Simulation summary

Calculations on a Sc₃Ti₅N₈(0001) slab (R3̄m) (Sc₃Ti termination above 4 N and, on the other side, 4 N termination above 4 Ti) with r2SCAN yield a mean surface energy of 3.59 J/m² and a mean tensile surface stress averaged over directions of -2.1 N/m.
With r²SCAN+rVV10, we obtain for a V₅Te₈(001) slab (C2/m) (2 Te termination above V and, on the other side, Te termination above Te and 2 V) a mean surface energy of 0.76 J/m² and a mean tensile surface stress averaged over directions of 0.7 N/m.
Calculations on a CaAg₄Sb₂(101̄1) slab (R3̄m) (a half layer of Sb termination above Ag) with r2SCAN yield a mean surface energy of 0.75 J/m² and a mean tensile surface stress averaged over directions of 0.6 N/m.
Calculations on a SrAu₂ZnSn(101) slab (I4̄m2) (a half layer of Sr termination above Zn and, on the other side, a half layer of Sr termination above Sn) with r2SCAN yield a mean surface energy of 0.84 J/m² and a mean tensile surface stress averaged over directions of 0.4 N/m.
With r2SCAN, we obtain for the (100) surface of Ni4N (Pm-3m) (ending in Ni2N over 2 Ni and, on the other side, ending in 2 Ni over Ni2N) a mean surface energy of 1.71 J/m² and a mean tensile surface stress averaged over directions of 3.1 N/m.
With r2SCAN, we obtain for an Y₆FeSi₂S₁₄(101̄0) slab (P3) (a half layer of Fe termination above S, S, Y and S) a mean surface energy of 0.71 J/m² and a mean tensile surface stress averaged over directions of 0.0 N/m.
With r2SCAN, we obtain for a Zr₆NiAs₂(112̄0) slab (P6̄2m) (2 Zr termination above NiAs₂ and, on the other side, Zr termination above 2 Zr) a mean surface energy of 1.71 J/m² and a mean tensile surface stress averaged over directions of 1.7 N/m.
With r2SCAN, we obtain for a Ti₆In₂N(110) slab (I4/mmm) (Ti₂In₂ termination above Ti₄N and, on the other side, Ti₄N termination above Ti₂In₂) a mean surface energy of 1.81 J/m² and a mean tensile surface stress averaged over directions of 1.5 N/m.
Calculations on the (211) surface of ReAl12 (Im-3) (ending in 2 Al over Al and, on the other side, ending in Al over Al, Al and Al) with r2SCAN yield a mean surface energy of 1.39 J/m² and a mean tensile surface stress averaged over directions of 1.3 N/m.
Calculations on a LaPt₂Cu₃(010) slab (Cmmm) (LaCu termination above Cu and, on the other side, Cu termination above 2 Pt) with r2SCAN yield a mean surface energy of 1.63 J/m² and a mean tensile surface stress averaged over directions of 1.3 N/m.
Calculations on a ScPd₅S(100) slab (P4/mmm) (ScPd₂ termination above Pd₃S and, on the other side, Pd₃S termination above ScPd₂) with r2SCAN yield a mean surface energy of 1.41 J/m² and a mean tensile surface stress averaged over directions of 1.4 N/m.
With r2SCAN, we obtain for a Pd₅B₂(110) slab (C2/c) (PdB termination above Pd and, on the other side, 2 Pd termination above PdB) a mean surface energy of 1.72 J/m² and a mean tensile surface stress averaged over directions of 1.1 N/m.
With r2SCAN, we obtain for a BeSiAsP(001) slab (Cc) (a half layer of BeSi termination above AsP) a mean surface energy of 1.45 J/m², an empty surface states below conduction bottom of 0.74 eV and a mean tensile surface stress averaged over directions of 1.6 N/m.
With r2SCAN, we obtain for a MgPdSi(001) slab (P2₁/c) (Mg termination above Si and, on the other side, Pd termination above Pd) a mean surface energy of 1.37 J/m² and a mean tensile surface stress averaged over directions of 1.2 N/m.
Calculations on a Ca₄PdGa₃(100) slab (Pmm2) (Ca₂PdGa termination above Ca₂Ga₂ and, on the other side, Ca₂Ga₂ termination above Ca₂PdGa) with r2SCAN yield a mean surface energy of 0.82 J/m² and a mean tensile surface stress averaged over directions of 0.4 N/m.
With r2SCAN, we obtain for a Ba₂MgGa₃Al₄(100) slab (P4̄m2) (BaGa₂Al₂ termination above BaMgGaAl₂ and, on the other side, BaMgGaAl₂ termination above BaGa₂Al₂) a mean surface energy of 0.82 J/m² and a mean tensile surface stress averaged over directions of 1.2 N/m.